Computed values

Sc4AlAs3Se3 [Pmm2] | r2SCAN (remark: doubtful) | harmonic average of the effective mass of holes over crystal directions: 1.543 mₑ
Pd4Au3Al(100) [I4/mmm], 8.2 Å thick layer | HSE06 (remark: doubtful: it includes the strain energy of another functional's geometry) | surface energy: 1.23 J/m²